DFT results

GGA-PBEsol predicts that SrCu$_{2}$P$_{2}$ (space group I4/mmm, #139) has a softest optical mode frequency at q = 0 (negative if unstable) of -47.16 cm⁻¹.